Calculated properties

NaSn2(100) surface (Fmmm), 11.6 Å slab
functional: DFT-PBE
remark: doubtful
near-Fermi-level density of states (DOS, window half-width ≈ 0.2 eV): 0.376 states/eV per atom